{"compound": "bixbyite In2O3", "space_group": "Ia-3", "system": "Sn on In's site, S6-symmetric In site, charge +1, no free-carrier scattering, 1e20 defects/cm³", "method": "PBEsol (partly with r2SCAN force constants) + T-matrix and Boltzmann transport", "remark": "the same calculation in r2SCAN missed its lab check on dopants that give free carriers; the defect's scattering is probably a little low", "lattice thermal conductivity at 300 K (with only the defect's force-constant change) [W/(m K)]": 12.6}
{"compound": "H-covered Si(001)-2×1, strained by −3.0% in its plane", "system": "reaction H(g) + H* → H2(g) (abstraction by a radical) at a surface Si atom, in-plane supercell area 2.22 nm²", "method": "rev-vdW-DF2//r2SCAN+rVV10", "remark": "not checked against measurements", "reaction energy (from the separated reactants to the separated products) [eV]": -1.26, "reaction energy (from the separated reactants to the adsorbed products, before desorption) [eV]": -1.31, "desorption energy of the gaseous product [eV]": 0.05}
{"compound": "α-quartz silica", "system": "Ag_i", "method": "DD-RSH-CAM", "remark": "a lower state may be missing; less sure for a partly filled d or f shell; the host's gap may be too wide; this method missed its lab check", "transition level above valence band (+1/-1) [eV]": 8.48, "transition level below conduction band (+1/-1) [eV]": 2.44}
{"compound": "one Ru atom replacing one Si atom 4.4 Å under the Si-terminated (112) face of WSi2 in its tetragonal form", "system": "relaxed Ru position: off-site", "method": "rev-vdW-DF2", "remark": "this method missed its lab check on pure metals", "substitution energy (Ru taken from solid Ru, Si returned to solid Si) [eV]": 2.40}
{"compound": "amorphous Si3N4 with 4.3 NH2 and 4.3 NH per nm²", "system": "reaction N-H* + HfCp(NMe2)3 → N-Hf(C5H5)(NMe2)2* + HNMe2 (HfCp(NMe2)3 = (cyclopentadienyl)tris(dimethylamido)hafnium) at a full inhibitor layer of butanoic acid (bound by nPrCOOH + NH2* → C4H7O2* + NH3; 4.3 per nm²), 1.16 nm² cell, gas at 10 Pa", "method": "transition-state theory on optB88-vdW//r2SCAN+rVV10", "remark": "not checked against measurements; from a constrained structure, not a true saddle; its edge-sharing tetrahedra may be unusually reactive; one patch of a glass that a learned potential made; the slab has a lower form; with estimated vibrations", "Arrhenius activation energy of the reaction from the adsorbed state (250 °C) [eV]": 5.82, "log10 of the rate constant of the reaction from the adsorbed state in s⁻¹ (250 °C)": -45.0, "log10 of the reaction probability per collision (250 °C)": -54.0}
{"compound": "a shorted capacitor of polar (Pca21) Hf0.5Zr0.5O2 (001) between W(110) electrodes", "system": "8 cation planes thick, ordered alloy, at +2% biaxial strain, bcc W strained to fit the film, abrupt single-domain model, polarization counted from cubic fluorite", "method": "LDA on r2SCAN+rVV10 geometries", "remark": "not checked against measurements", "out-of-plane electric field in the film (negative if it opposes the polarization) [MV/cm]": 1.7}
{"compound": "WH4 + H⁺ + 2e⁻ channel in the electron ionization of gas-phase WH5", "method": "ωB97M-V//ωB97X-D3(BJ)", "remark": "not checked against measurements", "thermochemical threshold energy at 0 K [eV]": 15.73}
{"compound": "gaseous WCl3(NH2)", "system": "name: amidotrichlorotungsten", "method": "ωB97M-V without VV10//ωB97X-D3(BJ)", "remark": "not checked against measurements", "mean static electronic polarizability [Å³]": 14.3}
{"compound": "the reaction Al(N(CH3)2)(Cp)* → Al(N(CH3)2)* + (Cp)* on Al/Rh-terminated RhAl(110)", "method": "harmonic transition-state theory on r2SCAN+rVV10//rev-vdW-DF2", "remark": "the same calculation in rev-vdW-DF2 missed its lab check on barriers; no saddle, and the path may rise further", "log10 of the forward rate constant in s⁻¹ (200 °C)": 13.0, "log10 of the forward rate constant in s⁻¹ (300 °C)": 13.1, "log10 of the forward rate constant in s⁻¹ (400 °C)": 13.1, "log10 of the backward rate constant in s⁻¹ (300 °C, per site at unit coverages)": 9.9}
{"compound": "Si2N2O (amorphous)", "system": "reaction Si-N + HF → Si-F + H-N of one molecule with one Si-N bond, at one 1.75 Å bond picked as typical, with the attacked Si bonded to 1 O and 3 N, and the leaving N to 3 Si at angles of 87° and 134° to the bond, in the product", "method": "r2SCAN+rVV10", "remark": "a learned potential made the glass; other bonds change too", "Bader charge of the attacked Si [e]": 3.18, "Bader charge of the leaving N [e]": -1.97, "Bader charge of the molecule's F [e]": -0.86, "Bader charge of the transferred H [e]": 0.46}
{"compound": "ZnO (space group P6_3mc) doped with 5.9×10²⁰ cm⁻³ of Sn replacing 1.39% of the Zn atoms", "system": "neutral dopants arranged periodically, fixed undoped r2SCAN cell, without spin-orbit interaction", "method": "LAK on r2SCAN geometries", "remark": "not checked against measurements; its carriers are neither clearly free nor bound", "shift on doping of the lowest level into which the valence band edge splits [eV]": -0.250, "spectral weight of the lowest level into which the valence band edge splits [%]": 7, "shift on doping of the second-lowest level into which the valence band edge splits [eV]": 0.004, "spectral weight of the second-lowest level into which the valence band edge splits [%]": 89}
{"compound": "Pt_Si in ZrSi2(021) (Si termination, depth 5.3 Å)", "system": "axes c < a < b", "method": "RPBE on rescaled rev-vdW-DF2 geometries", "remark": "the same calculation in rev-vdW-DF2 missed its lab check on pure metals", "substitution energy (Pt taken from solid Pt, Si returned to solid Si) [eV]": -0.14}